First-principles data

formula & space group & system & functional & remark & surface energy per unit area [J m-2] & lab value \\
\hline
RhTe2 & Pa-3 & (110) surface & DFT-PBEsol & - & 0.71 & - \\
(11-20)-oriented hexagonal AcN surface & P63mc & - & r²SCAN+rVV10 & - & 0.88 & - \\
(0001)-oriented trechmannite AgAsS2 surface & - & - & DFT-r2SCAN & - & 0.20 & - \\
(101)-oriented tetragonal Pb5Bi3 surface & I4/mcm & - & r²SCAN+rVV10 & perhaps lowered by a distortion & 0.45 & - \\
(10-11)-oriented hexagonal CrP3O9 surface & P-6c2 & - & r²SCAN+U & may be polar & 1.05 & - \\
(100)-oriented L12 TiRh3 surface & - & - & DFT-r2SCAN & - & 2.59 & - \\
(10-12)-oriented alpha-Zr surface & - & - & DFT-r2SCAN & - & 1.84 & Zr (α (hcp), P63/mmc): mean surface energy = 1.9 J/m² \\
(010)-oriented orthorhombic NaScP2S6 surface & Fdd2 & - & DFT-r2SCAN & - & 0.33 & - \\
(001)-oriented monoclinic AgAlP2S6 surface & C2 & - & r²SCAN+rVV10 & - & 0.14 & - \\
α-Ta2C & P-3m1 & (0001) surface & DFT-PBEsol & - & 3.12 & - \\
(001)-oriented monoclinic Ta2Al3 surface & C2/m & - & DFT-r2SCAN & - & 1.87 & - \\
(321)-oriented cubic Nd3Au3Bi4 surface & I-43d & - & r²SCAN+rVV10 & may be polar & 1.09 & - \\
(001)-oriented orthorhombic Ca2RuO4 surface & Pbca & - & DFT-r2SCAN & - & 0.83 & - \\
(20-25)-oriented β1-Mg3In surface & - & - & r²SCAN+rVV10 & - & 0.72 & - \\
(211)-oriented tetragonal Ag2ZnGeTe4 surface & I-42m & - & DFT-r2SCAN & - & 0.31 & - \\
(10-10)-oriented hexagonal TiNb2AlC2 surface & P63/mmc & - & DFT-r2SCAN & - & 2.16 & - \\